Calculated properties

Formula	Case	Method	Remark	net areal density of Rh atoms added per cycle at 200 °C [atoms/nm²]	net areal density of Si atoms added per cycle at 200 °C [atoms/nm²]
thermal ALD of RhSi on Si-terminated MnP-type RhSi(011) (axes b < a < c) from [RhCl(CO)2]2, then SiH4, then H2	doses: 10 Pa for 2 s then 100 Pa for 10 s then 100 Pa for 10 s, with 5 s purges	a mean-field microkinetic model on optB88-vdW//rev-vdW-DF2 (worse than guessing on published processes)	this model missed its lab check; growth from the precursor alone may be false; the model has no sink for the precursor's carbon, so any that stays limits growth; some by-products' volatility is assumed; saturation is unsure, as dense layers rebuild the surface; self-limited growth; the deposit may be partly another silicide or the metal	7.2	9.7